DFT results

- amorphous InGaZnO4, O atom (neighbours Ga at 1.87 Å (which has 3 O), Ga at 1.91 Å (4 O), In at 2.21 Å (5 O); 1.79 Å from the defect) at an O vacancy holding one H (charge 0; as H on metal; the missing O was bonded to 3 In and 1 Ga; nearest metals Ga at 1.7 Å, In at 2.0 Å, In at 2.3 Å, In at 2.5 Å and Ga at 3.4 Å): HSE06 on r2SCAN geometries (remark: a learned potential made the glass; this form is never the stable one in HSE06) l = 0 component of the spin population in the atom's PAW augmentation sphere 0.009 electrons, spin-up minus spin-down p occupancy of the atom's PAW sphere 0.041 electrons
- a-InGaZnO (In:Ga:Zn = 2:1:1), O atom (neighbours Ga at 1.90 Å (which has 4 O), In at 2.11 Å (4 O), In at 2.17 Å (5 O); 2.47 Å from the defect) at an O vacancy (charge +1; the missing O was bonded to 3 In and 1 Zn; nearest metals In at 2.1 Å, Zn at 2.2 Å, In at 2.2 Å, In at 2.6 Å and Ga at 3.3 Å): LAK on r2SCAN geometries (remark: a learned potential made the glass; it may ionize in a larger cell; this form is never the stable one in HSE06) l = 0 component of the spin population in the atom's PAW augmentation sphere 0.010 electrons, spin-up minus spin-down p occupancy of the atom's PAW sphere 0.029 electrons
- a-InGaZnO (In:Ga:Zn = 2:3:1), O atom (neighbours Ga at 1.83 Å (which has 4 O), Ga at 1.84 Å (3 O), Zn at 1.95 Å (4 O); 2.42 Å from the defect) at an O vacancy (charge +1; the missing O was bonded to 2 In and 1 Ga; nearest metals Ga at 1.8 Å, In at 2.5 Å, In at 2.5 Å, Zn at 2.9 Å and Ga at 3.0 Å): r²SCAN (remark: a learned potential made the glass; it may ionize in a larger cell; this form is never the stable one in HSE06) l = 0 component of the spin population in the atom's PAW augmentation sphere 0.011 electrons, spin-up minus spin-down p occupancy of the atom's PAW sphere 0.044 electrons
- a-InGaZnO (In:Ga:Zn = 2:1:2), O atom (neighbours Ga at 1.85 Å (which has 3 O), In at 2.09 Å (4 O), In at 2.10 Å (6 O); 2.98 Å from the defect) at an O vacancy (charge +1; the missing O was bonded to 1 In, 1 Ga and 1 Zn; nearest metals Ga at 1.9 Å, Zn at 2.1 Å, Zn at 2.6 Å, In at 3.0 Å and Ga at 3.7 Å): LAK on r2SCAN geometries (remark: a learned potential made the glass; this form is never the stable one in HSE06) l = 0 component of the spin population in the atom's PAW augmentation sphere 0.007 electrons, spin-up minus spin-down p occupancy of the atom's PAW sphere 0.059 electrons
- a-Ga-Zn-O (cation ratio Ga:Zn = 1:1), Zn atom (neighbours O at 1.93, 1.99, 2.01, 2.15 and 2.17 Å; nearest metal Zn at 2.76 Å; 2.98 Å from the defect) at an O vacancy holding one H (charge 0; as H on metal; the missing O was bonded to 3 Ga; nearest metals Ga at 1.8 Å, Ga at 1.9 Å, Ga at 2.3 Å, Zn at 3.1 Å and Zn at 3.2 Å): r²SCAN (remark: a learned potential made the glass; this form is never the stable one in HSE06) l = 0 component of the spin population in the atom's PAW augmentation sphere 0.003 electrons, spin-up minus spin-down p occupancy of the atom's PAW sphere 0.003 electrons, d spin density integrated over the atom's PAW sphere 0.004 electrons
- a-InGaZnO (In:Ga:Zn = 1:1:2), In atom (neighbours O at 2.12, 2.12, 2.34 and 2.35 Å; H at 2.42 Å; nearest metal Zn at 2.84 Å; 1.94 Å from the defect) with the most spin in its sphere at an O vacancy holding one H (charge 0; as H on metal; the missing O was bonded to 1 In and 3 Zn; nearest metals Zn at 1.7 Å, In at 1.9 Å, Zn at 2.1 Å, Zn at 2.6 Å and Zn at 3.5 Å): HSE06 on r2SCAN geometries (remark: a learned potential made the glass; it may ionize in a larger cell; this form is never the stable one in HSE06) l = 0 component of the spin population in the atom's PAW augmentation sphere 0.223 electrons, spin-up minus spin-down p occupancy of the atom's PAW sphere 0.073 electrons, d spin density integrated over the atom's PAW sphere 0.003 electrons
- a-Ga-Zn-O (cation ratio Ga:Zn = 5:1), Ga atom (neighbours O at 1.83, 1.87, 1.90 and 1.91 Å; nearest metal Ga at 2.91 Å; 1.85 Å from the defect) at an O vacancy (charge +1; the missing O was bonded to 3 Ga; nearest metals Ga at 1.7 Å, Ga at 1.9 Å, Ga at 2.1 Å, Ga at 2.8 Å and Zn at 3.1 Å): HSE06 on r2SCAN geometries (remark: a learned potential made the glass; this form is never the stable one in HSE06) l = 0 component of the spin population in the atom's PAW augmentation sphere 0.012 electrons, spin-up minus spin-down p occupancy of the atom's PAW sphere 0.021 electrons, d spin density integrated over the atom's PAW sphere 0.014 electrons
- a-Ga-Zn-O (cation ratio Ga:Zn = 1:2), Zn atom (neighbours O at 1.91, 1.97, 2.06, 2.10 and 2.47 Å; nearest metal Zn at 2.91 Å; 3.53 Å from the defect) at interstitial H (charge 0; as H on metal; nearest metals Zn at 1.9 Å, Zn at 1.9 Å, Zn at 2.8 Å, Ga at 2.9 Å and Ga at 3.4 Å): LAK on r2SCAN geometries (remark: a learned potential made the glass; the structure isn't a minimum in HSE06; this form is never the stable one in HSE06) l = 0 component of the spin population in the atom's PAW augmentation sphere -0.001 electrons, spin-up minus spin-down p occupancy of the atom's PAW sphere 0.000 electrons, d spin density integrated over the atom's PAW sphere 0.004 electrons
- amorphous In-Ga oxide (In:Ga = 3:1), O atom (neighbours In at 2.04 Å (which has 4 O), In at 2.11 Å (6 O), In at 2.15 Å (5 O); 3.33 Å from the defect) at an O vacancy (charge +1; the missing O was bonded to 4 In; nearest metals In at 2.0 Å, In at 2.3 Å, In at 2.6 Å, In at 3.4 Å and In at 3.9 Å): LAK on r2SCAN geometries (remark: a learned potential made the glass; it may ionize in a larger cell; this form is never the stable one in HSE06) l = 0 component of the spin population in the atom's PAW augmentation sphere 0.004 electrons, spin-up minus spin-down p occupancy of the atom's PAW sphere 0.052 electrons
- amorphous Ga-Zn oxide (Ga:Zn = 1:5), O atom (neighbours Ga at 1.88 Å (which has 3 O), Zn at 2.03 Å (4 O), Zn at 2.04 Å (4 O), Zn at 2.10 Å (4 O); 3.47 Å from the defect) at an O vacancy holding one H (charge 0; as H on metal; the missing O was bonded to 1 Ga and 3 Zn; nearest metals Ga at 1.7 Å, Zn at 2.0 Å, Zn at 2.0 Å, Zn at 2.2 Å and Zn at 3.1 Å): r²SCAN (remark: a learned potential made the glass; this form is never the stable one in HSE06) l = 0 component of the spin population in the atom's PAW augmentation sphere 0.005 electrons, spin-up minus spin-down p occupancy of the atom's PAW sphere 0.057 electrons
- amorphous In-Ga-Zn oxide (In:Ga:Zn = 1:4:1), Ga atom (neighbours O at 1.80, 1.84 and 1.87 Å; nearest metal Ga at 2.94 Å; 1.86 Å from the defect) with the most spin in its sphere at an O vacancy (charge +1; the missing O was bonded to 1 In and 2 Ga; nearest metals Ga at 1.8 Å, Ga at 1.9 Å, In at 2.2 Å, Ga at 3.0 Å and Ga at 3.2 Å): HSE06 on r2SCAN geometries (remark: a learned potential made the glass; this form is never the stable one in HSE06) l = 0 component of the spin population in the atom's PAW augmentation sphere 0.060 electrons, spin-up minus spin-down p occupancy of the atom's PAW sphere 0.089 electrons, d spin density integrated over the atom's PAW sphere 0.016 electrons
- a-InGaZnO (In:Ga:Zn = 1:3:2), H atom (neighbours Ga at 1.55 Å (which has 3 O); nearest O at 2.48 and 2.49 Å) at an O vacancy holding one H (charge 0; as H on metal; the missing O was bonded to 2 Ga and 1 Zn; nearest metals Zn at 1.4 Å, Ga at 1.9 Å, Ga at 2.3 Å, Zn at 3.1 Å and Zn at 3.7 Å): LAK on r2SCAN geometries (remark: a learned potential made the glass; this form is never the stable one in HSE06) l = 0 component of the spin population in the atom's PAW augmentation sphere 0.000 electrons
- a-InGaZnO (In:Ga:Zn = 4:2:3), O atom (neighbours Zn at 2.16 Å (which has 5 O), In at 2.18 Å (5 O), In at 2.20 Å (5 O), In at 2.26 Å (5 O); 2.82 Å from the defect) at an O vacancy (charge +1; the missing O was bonded to 4 In; nearest metals In at 2.2 Å, In at 2.3 Å, In at 2.4 Å, In at 2.5 Å and In at 3.2 Å): HSE06 on r2SCAN geometries (remark: a learned potential made the glass; it may ionize in a larger cell; this form is never the stable one in HSE06) l = 0 component of the spin population in the atom's PAW augmentation sphere 0.010 electrons, spin-up minus spin-down p occupancy of the atom's PAW sphere 0.029 electrons
- a-Ga-Zn-O (cation ratio Ga:Zn = 2:1), Zn atom (neighbours O at 1.89, 1.94 and 1.98 Å; nearest metal Ga at 2.80 Å; 1.93 Å from the defect) at an O vacancy (charge +1; the missing O was bonded to 2 Ga and 1 Zn; nearest metals Zn at 1.9 Å, Ga at 2.1 Å, Ga at 2.3 Å, Ga at 3.5 Å and Zn at 3.8 Å): HSE06 on r2SCAN geometries (remark: a learned potential made the glass; this form is never the stable one in HSE06) l = 0 component of the spin population in the atom's PAW augmentation sphere 0.030 electrons, spin-up minus spin-down p occupancy of the atom's PAW sphere 0.043 electrons, d spin density integrated over the atom's PAW sphere 0.017 electrons
- a-InGaZnO (In:Ga:Zn = 3:2:1), In atom (neighbours O at 2.03, 2.05, 2.10 and 2.10 Å; nearest metal Zn at 3.08 Å; 2.24 Å from the defect) at an O vacancy (charge +1; the missing O was bonded to 3 In; nearest metals In at 2.1 Å, In at 2.2 Å, In at 2.3 Å, Ga at 3.0 Å and Ga at 3.4 Å): HSE06 on r2SCAN geometries (remark: a learned potential made the glass; it may ionize in a larger cell; this form is never the stable one in HSE06) l = 0 component of the spin population in the atom's PAW augmentation sphere 0.011 electrons, spin-up minus spin-down p occupancy of the atom's PAW sphere 0.008 electrons, d spin density integrated over the atom's PAW sphere 0.005 electrons
- amorphous Ga2O3, Ga atom (neighbours O at 1.85, 1.88, 1.92, 1.92 and 2.09 Å; nearest metal Ga at 2.88 Å; 4.54 Å from the defect) at an O vacancy (charge +1; the missing O was bonded to 2 Ga; nearest metals Ga at 1.7 Å, Ga at 1.9 Å, Ga at 3.0 Å, Ga at 3.5 Å and Ga at 3.6 Å): r²SCAN (remark: a learned potential made the glass; this form is never the stable one in HSE06) l = 0 component of the spin population in the atom's PAW augmentation sphere 0.001 electrons, spin-up minus spin-down p occupancy of the atom's PAW sphere 0.000 electrons, d spin density integrated over the atom's PAW sphere 0.001 electrons